DFT results

the reaction TaCp(CO)4* → TaCp(CO)3* + CO* on N-terminated ε-TaN(10-11) | rev-vdW-DF2 | TS Ta···C distance (bond cleavage) 2.82 Å | abs(ν_imag) at the TS, rigid slab 20 1/cm | net atomic Bader charges summed over the adsorbate in the transition state -1.59 e | ZPE correction to Ea,fwd 0.00 eV